RbMnCr2O8 (#2) was studied in r2SCAN+U, where its mean field temperature equals 45 K, its Curie Weiss temperature equals -49 K, its magnon bandwidth equals 6.0 meV and its fastest magnon speed equals 4.5 km/s.